## NiPdS4 (space group C2/c)
r²SCAN+rVV10 results
Re(ε) at 633 nm: 5.1
imaginary dielectric function ε2(633 nm): 9.2

## orthorhombic MgAg₂Zn₁₀ (space group Fmmm, no. 69)
r2SCAN results
Re(ε) at 633 nm: -27
imaginary dielectric function ε2(633 nm): 24

## cubic LiMg₂Rh (space group Fm3̄m, no. 225)
r2SCAN results
Re(ε) at 633 nm: -13
imaginary dielectric function ε2(633 nm): 14

## tetragonal La₂Ni₃AgSn₄ (space group P4̄m2, no. 115)
r2SCAN results
Re(ε) at 633 nm: 1.4
imaginary dielectric function ε2(633 nm): 16

## tetragonal RhZn₂Al (space group I4̄m2, no. 119)
r2SCAN results
Re(ε) at 633 nm: 2.9
imaginary dielectric function ε2(633 nm): 14

## Ti2CrPd (space group P4/mmm)
r2SCAN results
Re(ε) at 633 nm: 1.1
imaginary dielectric function ε2(633 nm): 21

## rhombohedral CaSc₂MgAu₄ (space group R3̄m, no. 166)
r2SCAN results
Re(ε) at 633 nm: -5.2
imaginary dielectric function ε2(633 nm): 11

## tetragonal Zr₂TaRu₅B₂ (space group P4/mbm, no. 127)
r2SCAN results
Re(ε) at 633 nm: 21
imaginary dielectric function ε2(633 nm): 26

## tetragonal copper(I) selenide (Cu₂Se) (space group P42₁2, no. 90)
r2SCAN results
Re(ε) at 633 nm: 7.5
imaginary dielectric function ε2(633 nm): 5.5

## cubic V₆InSb (space group Pm3̄, no. 200)
r2SCAN results
Re(ε) at 633 nm: 8.4
imaginary dielectric function ε2(633 nm): 26

## tetragonal La₂MgIr₃P₄ (space group P4̄m2, no. 115)
r2SCAN results
Re(ε) at 633 nm: 2.6
imaginary dielectric function ε2(633 nm): 9.6

## Ra2CaRuO6 (space group Fm-3m)
r2SCAN results
Re(ε) at 633 nm: 6.8
imaginary dielectric function ε2(633 nm): 3.6